First-principles data

r²SCAN0 run on RbKCa2Sb2 (P4mm), Ba substituting for Rb, 1 in 4 (remark: doubtful) finished: calculated widest band gap in the vicinity of the Fermi level = 2.348 eV, net magnetic moment of the simulation cell (spin only) = 0.250 Bohr magnetons, maximum local spin moment = 0.010 Bohr magnetons
HSE06 run on Ba₂Sn₂S₅O (I4/mmm) (remark: doubtful: it includes the strain energy of another functional's geometry) finished: E_f = -1.19 eV atom⁻¹
r2SCAN run on Pb2SSe (Fmmm), (010) surface, 15.0 Å film finished: VBM depth below vacuum = 4.56 eV
LDA run on YPtP (P-6m2), (11-20) surface, 12.2 Å film finished: work function φ = 4.35 eV
HISS run on VTe₂H (R3m), 2D sheet, 1 monolayer finished: calculated smallest valence-to-conduction band gap at the same k-point = 2.150 eV, harmonic mean of the directional hole effective masses = 0.329 m₀
HISS run on Sc₄As₂SeS (P2/m) finished: N(E) within ~0.4 eV of EF = 0.301 states/eV per atom
PBEsol run on La₄BBrCl₄ (C2/m) finished: E_f = -1.70 eV atom⁻¹
r2SCAN run on SrMg₂Ag, film with its surfaces parallel to the (001) planes, ~13 Å thick, outermost Mg replaced by Cd finished: work function φ = 3.60 eV